- NbRbI5Cl (P1): mTASK (remark: doubtful) directional harmonic mean hole mass ⟨1/mh*⟩⁻¹ 0.820 m_0
- BiNaS2 (Cmmm): GGA-PBEsol (remark: doubtful) directional harmonic mean hole mass ⟨1/mh*⟩⁻¹ 1.097 m_0
- Al3Ga5Se7S (P3m1), at p = 0.5 GPa: mTASK directional harmonic mean hole mass ⟨1/mh*⟩⁻¹ 1.849 m_0
- Zr3PbBa2O9 (C2), +3.6% (100) biaxial strain: GGA-PBEsol directional harmonic mean hole mass ⟨1/mh*⟩⁻¹ 1.175 m_0, E(ε) − E(0) 28.31 meV/atom, average in-plane stress (tensile positive) 8.255 GPa
- NaInAs (C2/m): r²SCAN directional harmonic mean hole mass ⟨1/mh*⟩⁻¹ 0.435 m_0
- Al2TeSe4 (C2/m), constrained to the Ga2TeSe4 lattice: rVV10 directional harmonic mean hole mass ⟨1/mh*⟩⁻¹ 0.668 m_0
- BiGaSO6 (P312): LDA directional harmonic mean hole mass ⟨1/mh*⟩⁻¹ 0.614 m_0
- CH6BF4N3 (R3m), at p = 4 GPa: r2SCAN+D3(BJ) directional harmonic mean hole mass ⟨1/mh*⟩⁻¹ 2.784 m_0
- Lu2S3 (Pnma), uniaxially strained by -1% along [001]: GGA-PBEsol directional harmonic mean hole mass ⟨1/mh*⟩⁻¹ 0.538 m_0, E(ε) − E(0) 0.605 meV/atom, axial stress under uniaxial loading (tensile positive) -0.879 GPa
- AlKSe2 (I4/mcm), -2.4% (001) biaxial strain: PBEsol+D3(BJ) directional harmonic mean hole mass ⟨1/mh*⟩⁻¹ 0.715 m_0, E(ε) − E(0) 7.139 meV/atom, average in-plane stress (tensile positive) -1.914 GPa
- Al3GaN4 (P-43m): LDA directional harmonic mean hole mass ⟨1/mh*⟩⁻¹ 0.986 m_0
- Mg4Cd2S3Se3 (P3m1): GGA-PBEsol directional harmonic mean hole mass ⟨1/mh*⟩⁻¹ 0.418 m_0, G_Hill 16.14 GPa, aggregate Young's modulus Y (VRH) 43.99 GPa, second-order elastic constant C11 77.34 GPa, second-order elastic constant C12 46.05 GPa
- Zn2MgCl6 (C2/m), -2.25% (001) biaxial strain: r²SCAN directional harmonic mean hole mass ⟨1/mh*⟩⁻¹ 1.080 m_0
- BaLa2O4 (Cmcm), -0.75% uniaxial strain along [100]: r²SCAN (remark: doubtful) directional harmonic mean hole mass ⟨1/mh*⟩⁻¹ 1.759 m_0
- Ga4C2SSe (I-4): optB88-vdW directional harmonic mean hole mass ⟨1/mh*⟩⁻¹ 0.274 m_0
- C6F8O4 (P-1), at p = 3 GPa: rVV10 (remark: doubtful) directional harmonic mean hole mass ⟨1/mh*⟩⁻¹ 8.590 m_0
- CoHgC4N4Se4 (I-4), +0.8% (001) biaxial strain: GGA-PBEsol (remark: doubtful: it relaxed to a cell whose proportions differ from the given one's by over 8%) directional harmonic mean hole mass ⟨1/mh*⟩⁻¹ 2.089 m_0, largest on-site spin moment 2.253 μ_B, E(ε) − E(0) 0.150 meV/atom, average in-plane stress (tensile positive) 0.133 GPa
- LuGe3O6H3 (R3m): vdW-DF-cx directional harmonic mean hole mass ⟨1/mh*⟩⁻¹ 3.137 m_0
- MgZn5S6 (C222), -3% uniaxial strain along [001], other dimensions held: r²SCAN directional harmonic mean hole mass ⟨1/mh*⟩⁻¹ 0.506 m_0, optical transition energy (median) 7.021 eV, E(ε) − E(0) 6.346 meV/atom, axial stress under uniaxial loading (tensile positive) -3.210 GPa
- ZnMg2PbTe4 (Pmm2): GLLB-SC directional harmonic mean hole mass ⟨1/mh*⟩⁻¹ 0.569 m_0
- Co2Si-type Sr2Ge, constrained to the Sr2Si lattice: MS2 directional harmonic mean hole mass ⟨1/mh*⟩⁻¹ 0.318 m_0
- AuAgBa2Te2F2 (P-4m2): GGA-PBEsol directional harmonic mean hole mass ⟨1/mh*⟩⁻¹ 0.395 m_0
- 2H-NiSrO3: r²SCAN directional harmonic mean hole mass ⟨1/mh*⟩⁻¹ 3.633 m_0
- InAlBaPo4 (P422): LDA directional harmonic mean hole mass ⟨1/mh*⟩⁻¹ 0.191 m_0